First-principles data

1. K2PtS2 in Immm, +3% biaxial strain in the (010) plane, other dimensions held: PBEsol static εr 11.0
2. Bi2Se2IBr in Pm, monoclinic: LDA lowest zone-centre optic mode frequency (negative when imaginary) 40.70 1/cm
3. AlB4N5 in I-4m2, tetragonal: GFN1-xTB (tight binding) (remark: without LO-TO splitting) ω_max(Γ) 1091 1/cm
4. Ag2CsF3 in Immm, orthorhombic: r2SCAN (remark: without LO-TO splitting) ω_max(Γ) 308 1/cm
5. Rb2Mg2H4ClF in I4/mmm: r2SCAN orientationally averaged electronic relative permittivity εr,∞ 3.043, directionally averaged long-wavelength refractive index 1.744, birefringence n∥ − n⊥ relative to the optic axis -0.066
6. Sb2Te3 in P-1, triclinic: rVV10 calculated smallest direct gap 0.365 eV
7. AlGa4N4Sb in R3m, rhombohedral: BLYP electronic DOS in a window of about ±0.2 eV centered on the Fermi energy 0.114 states/eV per atom
8. Hg3SSe2 in P3m1, trigonal, -1.6% uniaxial deformation along [11-20]: Stillinger-Weber (force field) (remark: without LO-TO splitting) ω_max(Γ) 340 1/cm